Calculated properties

Sc3NiZn2(1 1 0) surface (P4/mmm), 9.1 Å slab by HISS -> theoretical band gap 0.0 eV
W2MoSe2Te4 (P-6m2), neutral W_Te (site 2 of 2), supercell of 36 atoms by LAK (remark: doubtful) -> net spin moment of the cell 0.222 μB, largest spin moment on one atom 0.363 μB
Ge4Si3C3 (Cm), neutral V_Ge (next to 1 C), supercell size: 30 atoms, reference: pure elements by MS2 (remark: doubtful: it includes the strain energy of another functional's geometry) -> formation energy 0.5 eV
Ta2CrRu (Fm-3m), Au_Ru, substituted fraction x = 1/8 by MACE-MPA-0 (machine-learned potential) -> substitution energy 2.2 eV
GaBP2 (P3m1), Si_B (site 2 of 2), substituted fraction x = 1/8 by MS0 (remark: doubtful: it includes the strain energy of another functional's geometry) -> substitution energy 0.8 eV
Ca2PN3(0 0 1) surface (Cmce), 11.2 Å slab by hybrid DFT (HSE06) -> mean distance to the nearest neighbour 1.876 Å, distance between the film's outermost nuclei 10.09 Å, shortest distance between two atoms 1.592 Å
Ba2InTe4 (P21/m) by DFT (r2SCAN) -> volume 39 Å³/atom
lanthanum lutetium oxide (P63/mmc), neutral V_Lu, supercell size: 30 atoms, reference: pure elements by MACE-MPA-0 (machine-learned potential) -> formation energy 13.5 eV
CuHg2BS4 (I-4) by r2SCAN+rVV10 -> hole mass (harmonic mean over directions) 0.252 m_e
Ca3Ir2Ge4 (C2/m), Mn_Ir, substituted fraction x = 1/8 by DFT (PBEsol) -> density of states within about 0.4 eV of the Fermi level 0.464 states/eV per atom, spin polarisation near the Fermi level -7.11 %, net spin moment of the cell 2.054 μB, largest spin moment on one atom 2.242 μB
A15 triniobium aluminide (Pm-3n), Ga_Al, Ga doping level: 25% by DFT (r2SCAN) (remark: doubtful: the cells may differ in a second way, such as a distortion that only some of them made, so their differences needn't come from the stated change) -> mean distance from the doped site to its 12 nearest neighbours 2.902 Å
SrMg2PtGa, film with its surfaces parallel to the (100) planes, t ≈ 9 Å, outermost Ga atoms replaced with Si by HISS -> work function 3.5 eV
Hf5TaC4N2 (P-3m1), Na_Hf (site 3 of 3), substituted fraction x = 1/15 by r2SCAN+D3(BJ)-ATM -> substitution energy 3.4 eV
NdPd3S4 (Pm-3n) by DFT (r2SCAN) -> density of states within about 0.4 eV of the Fermi level 0.355 states/eV per atom, spin polarisation near the Fermi level 25.68 %, largest spin moment on one atom 2.735 μB
Ni2Nb4S8Te3Se (P1) by r2SCAN+D3(BJ) -> formation energy -0.9 eV/atom
SrAuGa2Sn (Imm2), (010) surface, 9.3 Å film by mBEEF (remark: doubtful: it includes the strain energy of another functional's geometry) -> surface energy 0.7 J/m2